Crystal; Case; Theory; Result
atomic B on the N-terminated ε-TaN(10-11) surface; B coverage 1.2 atoms/nm², lowest-energy site; rev-vdW-DF2; "height of B above the clean surface's top atoms 0.13 Å; distance from B to the nearest N 1.46 Å; distance from B to the nearest Ta 2.30 Å; Bader charge of B 1.05 e"
subsurface interstitial B under the ferromagnetic Ni(111) surface; 2.1 boron atoms per nm², in the most stable of the sites lying 2.15 to 4.3 Å under the surface; rev-vdW-DF2; "height of B above the clean surface's top atoms -2.94 Å; distance from B to the nearest Ni 1.89 Å; Bader charge of B 0.07 e; change in the slab's magnetic moment -2.2 μB"
subsurface B interstitial at the Ir(211) stepped surface; 1.4 boron atoms per nm², in the most stable of the sites lying 2.15 to 4.3 Å under the surface; rev-vdW-DF2; "height of B above the clean surface's top atoms -3.73 Å; distance from B to the nearest Ir 2.06 Å; Bader charge of B 0.38 e"